First-principles data

With MS2, we obtain for Ga3W (space group I4/mmm) (remark: doubtful: it includes the strain energy of another functional's geometry) a formation energy of 0.08 eV per atom.